Formula & Symmetry & Case & Theory & Remark & Result & experiment \\
\hline
SrHfBr2 & P-3m1 & - & PET-MAD-S 1.6 (machine-learned potential) & - & lowest zone-center optical phonon frequency (negative if imaginary) 50.16 1/cm & - \\
δ′-niobium nitride & - & - & DFT-PBEsol & - & lowest zone-center optical phonon frequency (negative if imaginary) 179.7 1/cm & - \\
cubic Ta3NbC4 & Pm-3m, No. 221 & +2.4% biaxial strain parallel to (001), zero out-of-plane strain & SevenNet-l3i5 (machine-learned potential) & - & lowest zone-center optical phonon frequency (negative if imaginary) 41.85 1/cm & - \\
trigonal Si2GeSn & P3m1, No. 156 & +1.5% equibiaxial strain in (0001) & DFT-PBE & - & lowest zone-center optical phonon frequency (negative if imaginary) 59.32 1/cm & - \\
monoclinic TiMoS4 & P2/m, No. 10 & - & GFN1-xTB (tight binding) & doubtful: it relaxed to a cell whose proportions differ from the given one's by over 8% & lowest zone-center optical phonon frequency (negative if imaginary) -54.58 1/cm & - \\
trigonal TiSiC2 & P3m1, No. 156 & -1% uniaxial strain parallel to [0001] & DFT-PBE & - & lowest zone-center optical phonon frequency (negative if imaginary) 99.51 1/cm; average electronic part of the relative permittivity 12.54; orientationally averaged refractive index in the long-wavelength limit 3.541 & - \\
orthorhombic hafnium oxide & Pca21, No. 29 & - & DFT-PBE & - & lowest zone-center optical phonon frequency (negative if imaginary) 116.3 1/cm; average electronic part of the relative permittivity 4.992; orientationally averaged refractive index in the long-wavelength limit 2.234 & HfO2 (phase not stated): electronic permittivity 4 (refractive index squared), refractive index 2.122 (at 589 nm) \\
trigonal WMoSTe3 & P3m1, No. 156 & +2.4% [1-100] uniaxial strain, lateral dimensions fixed & rVV10 & - & lowest zone-center optical phonon frequency (negative if imaginary) 21.67 1/cm & - \\